First-principles data

According to PBEsol on HSE06 geometries, Ir on Ti's site in tetragonal SrTiO3 (I4/mcm) (charge 0, spin 1/2, about C1 symmetry, nucleus: O with 2 Ti at 1.89 to 2.03 Å and 2 Sr at 2.67 to 2.69 Å, 4.26 Å from the atom with the most spin) (remark: some of the distortion may be the host's own) has a ¹⁷O A_iso of -1.02 MHz, an anisotropic ¹⁷O hyperfine coupling constant b (A∥ = a + 2b) of -2.15 MHz, a ¹⁷O nuclear quadrupole coupling e²Qq/h of -0.55 MHz and a ∫(ρ↑ − ρ↓) dV over the atom's Voronoi cell of 0.014 electrons.